Computed values

Calculations on CdPtY(110) surface [I4mm] (7.8 Å thick layer) with PBEsol yield a DOS near EF (about ±0.2 eV) of 0.642 states/eV per atom.